Computed values

V6ReGa (Pm-3), (211) surface; r²SCAN; surface formation energy 2.98 J/m^2
AlCd<sub>2</sub>AgO<sub>4</sub> (I-42m), (213) face; r²SCAN; surface formation energy 1.09 J/m^2